Simulation summary

- SrHf3P4 (strontium hafnium phosphide) (R-3m): PBEsol ρ_el-ph (T = 300 K, lowest-resistivity direction) 35.45 μΩ·cm, ratio of the largest to the smallest principal resistivity 1.74, electron-phonon resistivity at 77 K in the Ziman approximation 7.10 μΩ·cm, phonon-limited TCR at 300 K 0.37 % per K, Drude transport lifetime τ_tr at T = 300 K 9.7 fs, PBEsol plasma energy 3.49 eV
- Ag1 I2 O2 Sr2 (I4/mmm): PBEsol ρ_el-ph (T = 300 K, lowest-resistivity direction) 32.69 μΩ·cm, ratio of the largest to the smallest principal resistivity 166.78, electron-phonon resistivity at 77 K in the Ziman approximation 4.39 μΩ·cm, phonon-limited TCR at 300 K 0.45 % per K, Drude transport lifetime τ_tr at T = 300 K 19.1 fs, PBEsol plasma energy 2.29 eV
- La2YbPd2 (Cmmm): PBEsol ρ_el-ph (T = 300 K, lowest-resistivity direction) 39.54 μΩ·cm, ratio of the largest to the smallest principal resistivity 1.86, electron-phonon resistivity at 77 K in the Ziman approximation 11.14 μΩ·cm, phonon-limited TCR at 300 K 0.34 % per K, Drude transport lifetime τ_tr at T = 300 K 9.3 fs, PBEsol plasma energy 3.27 eV
- Rh2FeIn (Fm-3m): PBEsol ρ_el-ph (T = 300 K, lowest-resistivity direction) 7.14 μΩ·cm, average phonon-limited current spin polarization 96 %, unsigned mean current spin polarisation with phonon scattering alone 96 %, largest phonon-limited transport spin polarisation along any direction 96 %
- Rh2CoSn intermetallic (I4/mmm): PBEsol ρ_el-ph (T = 300 K, lowest-resistivity direction) 7.22 μΩ·cm, average phonon-limited current spin polarization 74 %, unsigned mean current spin polarisation with phonon scattering alone 74 %, largest phonon-limited transport spin polarisation along any direction 83 %
- BaRh2Si2 (barium rhodium silicide) (I4/mmm): PBEsol ρ_el-ph (T = 300 K, lowest-resistivity direction) 11.61 μΩ·cm, ratio of the largest to the smallest principal resistivity 2.10, electron-phonon resistivity at 77 K in the Ziman approximation 2.71 μΩ·cm, phonon-limited TCR at 300 K 0.38 % per K, Drude transport lifetime τ_tr at T = 300 K 23.4 fs, PBEsol plasma energy 3.42 eV
- BaAuGe (barium gold germanide) (P-6m2): r2SCAN ρ_el-ph (T = 300 K, lowest-resistivity direction) 47.74 μΩ·cm, ratio of the largest to the smallest principal resistivity 8.27, electrical resistivity due to phonon scattering at 77 K, calculated with Ziman's formula and the r2SCAN functional 15.08 μΩ·cm, temperature coefficient of the phonon-limited resistivity at 300 K in r2SCAN 0.34 % per K, Drude momentum relaxation time at T = 300 K calculated with r²SCAN 4.2 fs, plasma energy ħω_p (r2SCAN) 4.15 eV
- KSrAu2Sb2 (P-6m2): PBEsol ρ_el-ph (T = 300 K, lowest-resistivity direction) 22.73 μΩ·cm, ratio of the largest to the smallest principal resistivity 8.40, electron-phonon resistivity at 77 K in the Ziman approximation 7.12 μΩ·cm, phonon-limited TCR at 300 K 0.34 % per K, Drude transport lifetime τ_tr at T = 300 K 11.8 fs, PBEsol plasma energy 3.59 eV